Calculated properties

| formula | case | functional | remark | result |
|---|---|---|---|---|
| (001)-oriented GaAs with a clean c(4×4)α surface | reaction CCl4(g) → CCl3* + Cl* (dissociative adsorption; CCl3 goes to the As atom and Cl to the Ga atom) at the two atoms of one dimer (bare Ga and bare As), for the centre dimer of a block in a cell of 1.28 nm² | transition-state theory on RPBE//r²SCAN+rVV10 | r2SCAN+rVV10 missed its lab check on barriers | log10 of the rate of crossing the barrier in s⁻¹ (from the gas at 1 Torr, per free site, 400 °C) -1.4; log10 of the rate of crossing the barrier in s⁻¹ (from the gas at 1 Torr, per free site, 550 °C) -0.6; log10 of the rate of crossing the barrier in s⁻¹ (from the gas at 1 Torr, per free site, 700 °C) -0.1 |
| otherwise Cl-covered Ge(001) with a (2×1) reconstruction | reaction Si3H8(g) → Si2H5* + SiH3* (dissociative adsorption) at the two atoms of one dimer (bare Ge and bare Ge), 2.56 nm² supercell | transition-state theory on HSE06-D3(BJ)//r²SCAN+rVV10 with a ωB97M-V cluster correction | r2SCAN+rVV10 missed its lab check on barriers; one fragment hasn't reached its own site | log10 of the rate of crossing the barrier in s⁻¹ (from the gas at 1 Torr, per free site, 400 °C) 4.0; log10 of the rate of crossing the barrier in s⁻¹ (from the gas at 1 Torr, per free site, 500 °C) 3.4; log10 of the rate constant of crossing the barrier in s⁻¹ (from the adsorbed state, 300 °C) 7.8; log10 of the rate constant of crossing the barrier in s⁻¹ (from the adsorbed state, 400 °C) 8.4; log10 of the rate constant of crossing the barrier in s⁻¹ (from the adsorbed state, 500 °C) 8.8 |
| OCH3-terminated α-cristobalite SiO2(101) at 4.9 OCH3 nm⁻² | etch step (*O)3Si(OCH3) + HCl(g) → (*O)3SiCl + CH3OH(g) (HCl replacing OCH3), cell area 1.63 nm² | transition-state theory on r²SCAN+rVV10 | this method missed its lab check on barriers | log10 of the rate of crossing the barrier in s⁻¹ (from the gas at 1 Torr, per free site, 25 °C) -15.6; log10 of the rate of crossing the barrier in s⁻¹ (from the gas at 1 Torr, per free site, 250 °C) -8.0; log10 of the rate of crossing the barrier in s⁻¹ (from the gas at 1 Torr, per free site, 600 °C) -3.9; log10 of the rate constant of crossing the barrier in s⁻¹ (from the adsorbed state, 25 °C) -11.6; log10 of the rate constant of crossing the barrier in s⁻¹ (from the adsorbed state, 250 °C) -1.6; log10 of the rate constant of crossing the barrier in s⁻¹ (from the adsorbed state, 600 °C) 3.6 |
| Ge(001)-2x1:H | reaction GeH4(g) + H* → GeH3* + H2(g) (exchange with a surface group; the molecule's Ge atom gives one of its own H atoms to the leaving group, and takes the surface's) at a surface Sn atom next to Ge, 2.56 nm² supercell | transition-state theory on ωB97M-V//r²SCAN+rVV10 with a CCSD(T) cluster correction | not checked against measurements | log10 of the rate of crossing the barrier in s⁻¹ (from the gas at 1 Torr, per free site, 300 °C) -12.4; log10 of the rate of crossing the barrier in s⁻¹ (from the gas at 1 Torr, per free site, 400 °C) -9.8; log10 of the rate of crossing the barrier in s⁻¹ (from the gas at 1 Torr, per free site, 500 °C) -7.9; log10 of the rate constant of crossing the barrier in s⁻¹ (from the adsorbed state, 300 °C) -5.3; log10 of the rate constant of crossing the barrier in s⁻¹ (from the adsorbed state, 400 °C) -2.5; log10 of the rate constant of crossing the barrier in s⁻¹ (from the adsorbed state, 500 °C) -0.4 |
| (2×1) dimer reconstruction of silicon (100) bearing one chemisorbed hydrogen atom on each dimer atom | reaction Si-H* + AlMe2Cl → Si-Me* + AlHMeCl (ligand's swap with surface hydrogen), cell area 1.18 nm² | transition-state theory on r²SCAN+rVV10 | not checked against measurements | log10 of the rate of crossing the barrier in s⁻¹ (from the gas at 1 Torr, per free site, 100 °C) -7.8; log10 of the rate of crossing the barrier in s⁻¹ (from the gas at 1 Torr, per free site, 200 °C) -6.2; log10 of the rate of crossing the barrier in s⁻¹ (from the gas at 1 Torr, per free site, 300 °C) -5.2; log10 of the rate of crossing the barrier in s⁻¹ (from the gas at 1 Torr, per free site, 400 °C) -4.5; log10 of the rate constant of crossing the barrier in s⁻¹ (from the adsorbed state, 100 °C) -3.3; log10 of the rate constant of crossing the barrier in s⁻¹ (from the adsorbed state, 200 °C) -0.3 |
| β-Si3N4(10-10) with 4.5 NH2 and 4.5 NH per nm² | etch step (*N)SiF3 + HF(g) → *NH + SiF4(g) (HF breaking the last Si-N back bond, with a neighbouring group of the surface as the proton's relay; once the site has reacted with 2 HF; the site also has a dative bond to *NH2), 1.32 nm² cell | transition-state theory on HSE06-D3(BJ)//r²SCAN+rVV10 with a CCSD(T) cluster correction | r2SCAN+rVV10 missed its lab check on barriers; this method's largest rise lies between other states | log10 of the rate of crossing the barrier in s⁻¹ (from the gas at 1 Torr, per free site, 250 °C) -1.7; log10 of the rate of crossing the barrier in s⁻¹ (from the gas at 1 Torr, per free site, 600 °C) 1.3; log10 of the rate constant of crossing the barrier in s⁻¹ (from the adsorbed state, 25 °C) -9.2; log10 of the rate constant of crossing the barrier in s⁻¹ (from the adsorbed state, 250 °C) 1.5; log10 of the rate constant of crossing the barrier in s⁻¹ (from the adsorbed state, 600 °C) 7.2 |
| mixed OH/H termination of Si0.5Ge0.5(100), with OH on the dimer Si and H on the dimer Ge, on alternate sides of the row | etch step (*GeH)(*Si)2Si(OH) + HF(g) → (*GeH)(*Si)SiF(OH) + *SiH (HF breaking the Si-Si back bond), one Si whose initial neighbour distances are O 1.66, Si 2.35, Si 2.37, Ge 2.47 Å, in a 1.22 nm² cell | transition-state theory on rev-vdW-DF2//r²SCAN+rVV10 | r2SCAN+rVV10 missed its lab check on barriers; one random arrangement of the alloy | log10 of the rate of crossing the barrier in s⁻¹ (from the gas at 1 Torr, per free site, 25 °C) -12.1; log10 of the rate of crossing the barrier in s⁻¹ (from the gas at 1 Torr, per free site, 250 °C) -5.7; log10 of the rate of crossing the barrier in s⁻¹ (from the gas at 1 Torr, per free site, 600 °C) -2.2; log10 of the rate constant of crossing the barrier in s⁻¹ (from the adsorbed state, 25 °C) -12.1; log10 of the rate constant of crossing the barrier in s⁻¹ (from the adsorbed state, 250 °C) -1.5; log10 of the rate constant of crossing the barrier in s⁻¹ (from the adsorbed state, 600 °C) 4.2 |
| otherwise H-covered Ge(001)-2×1 | reaction SiH2Cl2(g) → SiH2Cl* + Cl* (dissociative adsorption; SiH2Cl goes to the Ge atom and Cl to the B atom) at the two atoms of one dimer (bare Ge and bare B), 2.56 nm² cell | transition-state theory on r²SCAN+rVV10 | this method missed its lab check on barriers | log10 of the rate of crossing the barrier in s⁻¹ (from the gas at 1 Torr, per free site, 300 °C) 0.0; log10 of the rate of crossing the barrier in s⁻¹ (from the gas at 1 Torr, per free site, 400 °C) 0.2; log10 of the rate of crossing the barrier in s⁻¹ (from the gas at 1 Torr, per free site, 500 °C) 0.4; log10 of the rate constant of crossing the barrier in s⁻¹ (from the adsorbed state, 300 °C) 7.8; log10 of the rate constant of crossing the barrier in s⁻¹ (from the adsorbed state, 400 °C) 8.4; log10 of the rate constant of crossing the barrier in s⁻¹ (from the adsorbed state, 500 °C) 8.8 |
| otherwise H-covered 3C-SiC(001)-2×1 | reaction H(g) + Cl* → HCl(g) (abstraction by a radical) at a surface Si atom, a neighbouring Si bears H, 1.52 nm² cell | transition-state theory on r²SCAN+rVV10 | this method missed its lab check on barriers | log10 of the rate of crossing the barrier in s⁻¹ (from the gas at 1 Torr, per free site, 1100 °C) 4.5; log10 of the rate of crossing the barrier in s⁻¹ (from the gas at 1 Torr, per free site, 1350 °C) 4.7; log10 of the rate of crossing the barrier in s⁻¹ (from the gas at 1 Torr, per free site, 1600 °C) 4.9 |
| hydroxylated α-Al2O3(0001) with 15.3 bridging OH per nm² | reaction O-H* + SiH3Cl → O-SiH3* + HCl (first ligand exchange), cell area 1.37 nm² | transition-state theory on r²SCAN+rVV10 | this method missed its lab check on barriers | log10 of the rate of crossing the barrier in s⁻¹ (from the gas at 1 Torr, per free site, 100 °C) -2.9; log10 of the rate of crossing the barrier in s⁻¹ (from the gas at 1 Torr, per free site, 200 °C) -2.0; log10 of the rate of crossing the barrier in s⁻¹ (from the gas at 1 Torr, per free site, 300 °C) -1.4; log10 of the rate of crossing the barrier in s⁻¹ (from the gas at 1 Torr, per free site, 400 °C) -1.0; log10 of the rate constant of crossing the barrier in s⁻¹ (from the adsorbed state, 100 °C) 2.6; log10 of the rate constant of crossing the barrier in s⁻¹ (from the adsorbed state, 200 °C) 4.5 |
| diamond (110) face with all other surface sites capped by H atoms | reaction H(g) + NH2* → NH* + H2(g) (abstraction by a radical) at a surface C atom, H on an adjacent C, 1.07 nm² surface cell | transition-state theory on HSE06-D3(BJ)//r²SCAN+rVV10 with a CCSD(T) cluster correction | r2SCAN+rVV10 missed its lab check on barriers | log10 of the rate of crossing the barrier in s⁻¹ (from the gas at 1 Torr, per free site, 700 °C) 3.1; log10 of the rate of crossing the barrier in s⁻¹ (from the gas at 1 Torr, per free site, 900 °C) 3.3; log10 of the rate of crossing the barrier in s⁻¹ (from the gas at 1 Torr, per free site, 1100 °C) 3.5 |
| otherwise H-covered GaN(0001) | reaction NH3(g) + C2H5* → NH2* + C2H6(g) (exchange with a surface group; the molecule's H atom bonds to the surface group's C atom, and the rest of the molecule stays on the surface) at a surface Ga atom, H on three top atoms in four, a neighbouring Ga bears H, 1.05 nm² cell | transition-state theory on r²SCAN+rVV10 | not checked against measurements; the barrier may be largely the molecule's release from another site | log10 of the rate of crossing the barrier in s⁻¹ (from the gas at 1 Torr, per free site, 700 °C) 4.2; log10 of the rate of crossing the barrier in s⁻¹ (from the gas at 1 Torr, per free site, 900 °C) 3.9; log10 of the rate of crossing the barrier in s⁻¹ (from the gas at 1 Torr, per free site, 1100 °C) 3.8; log10 of the rate constant of crossing the barrier in s⁻¹ (from the adsorbed state, 700 °C) 5.2; log10 of the rate constant of crossing the barrier in s⁻¹ (from the adsorbed state, 900 °C) 6.5; log10 of the rate constant of crossing the barrier in s⁻¹ (from the adsorbed state, 1100 °C) 7.4 |
| bare GaSb(110) | reaction AsH3(g) → AsH2* + H* (dissociative adsorption; AsH2 goes to the Ga atom and H to the Sb atom) at two bonded surface atoms (bare Ga and bare Sb), 1.58 nm² supercell | transition-state theory on rev-vdW-DF2//r²SCAN+rVV10 | r2SCAN+rVV10 missed its lab check on barriers | log10 of the rate of crossing the barrier in s⁻¹ (from the gas at 1 Torr, per free site, 400 °C) -1.0; log10 of the rate of crossing the barrier in s⁻¹ (from the gas at 1 Torr, per free site, 550 °C) -0.2; log10 of the rate of crossing the barrier in s⁻¹ (from the gas at 1 Torr, per free site, 700 °C) 0.3; log10 of the rate constant of crossing the barrier in s⁻¹ (from the adsorbed state, 400 °C) 6.0; log10 of the rate constant of crossing the barrier in s⁻¹ (from the adsorbed state, 550 °C) 7.2; log10 of the rate constant of crossing the barrier in s⁻¹ (from the adsorbed state, 700 °C) 8.0 |
| bare InAs film surface, (110) orientation | reaction H2O → OH* + H* (dissociative adsorption), 1.57 nm² supercell | transition-state theory on r²SCAN+rVV10 | this method missed its lab check on barriers | log10 of the rate of crossing the barrier in s⁻¹ (from the gas at 1 Torr, per free site, 200 °C) -3.9; log10 of the rate of crossing the barrier in s⁻¹ (from the gas at 1 Torr, per free site, 300 °C) -2.7; log10 of the rate of crossing the barrier in s⁻¹ (from the gas at 1 Torr, per free site, 400 °C) -1.9; log10 of the rate constant of crossing the barrier in s⁻¹ (from the adsorbed state, 100 °C) -6.2; log10 of the rate constant of crossing the barrier in s⁻¹ (from the adsorbed state, 200 °C) -2.2; log10 of the rate constant of crossing the barrier in s⁻¹ (from the adsorbed state, 300 °C) 0.4 |
| H-passivated InN(0001) (2×2) surface with N adatoms | reaction CH3(g) + H* → CH4(g) (abstraction by a radical) at a surface N adatom, 1.30 nm² supercell | transition-state theory on RPBE//r²SCAN+rVV10 | r2SCAN+rVV10 missed its lab check on barriers; a higher saddle may lie on the way; the barrier may be largely the molecule's release from another site | log10 of the rate of crossing the barrier in s⁻¹ (from the gas at 1 Torr, per free site, 400 °C) 1.6; log10 of the rate of crossing the barrier in s⁻¹ (from the gas at 1 Torr, per free site, 550 °C) 2.1; log10 of the rate of crossing the barrier in s⁻¹ (from the gas at 1 Torr, per free site, 700 °C) 2.4 |
| (-111) surface of monoclinic HfO2, hydroxylated with 2.3 terminal and 2.3 bridging OH per nm² | reaction O-AlMe2* + H2O → O-AlMe(OH)* + CH4 (co-reactant's ligand exchange; following O-H* + AlMe3 → O-AlMe2* + CH4; the grafted Al is bonded to one O and one OH of the surface), cell area 1.31 nm² | transition-state theory on RPBE//r²SCAN+rVV10 | r2SCAN+rVV10 missed its lab check on barriers; a higher saddle may lie on the way; the barrier may be largely the molecule's release from another site | log10 of the rate of crossing the barrier in s⁻¹ (from the gas at 1 Torr, per free site, 300 °C) 0.8; log10 of the rate of crossing the barrier in s⁻¹ (from the gas at 1 Torr, per free site, 400 °C) 1.0; log10 of the rate constant of crossing the barrier in s⁻¹ (from the adsorbed state, 100 °C) 2.8; log10 of the rate constant of crossing the barrier in s⁻¹ (from the adsorbed state, 200 °C) 5.0; log10 of the rate constant of crossing the barrier in s⁻¹ (from the adsorbed state, 300 °C) 6.5; log10 of the rate constant of crossing the barrier in s⁻¹ (from the adsorbed state, 400 °C) 7.5 |
| hydroxylated rutile SnO2(110) with 4.7 terminal OH and 4.7 μ-OH per nm² | reaction OH* + NH3 → NH2* + H2O (surface group's replacement), 1.29 nm² supercell | transition-state theory on rev-vdW-DF2//r²SCAN+rVV10 | not checked against measurements; sensitive to the slab's thickness | log10 of the rate of crossing the barrier in s⁻¹ (from the gas at 1 Torr, per free site, 100 °C) -20.1; log10 of the rate of crossing the barrier in s⁻¹ (from the gas at 1 Torr, per free site, 200 °C) -15.5; log10 of the rate of crossing the barrier in s⁻¹ (from the gas at 1 Torr, per free site, 300 °C) -12.4; log10 of the rate of crossing the barrier in s⁻¹ (from the gas at 1 Torr, per free site, 400 °C) -10.3; log10 of the rate constant of crossing the barrier in s⁻¹ (from the adsorbed state, 100 °C) -16.5; log10 of the rate constant of crossing the barrier in s⁻¹ (from the adsorbed state, 200 °C) -10.5 |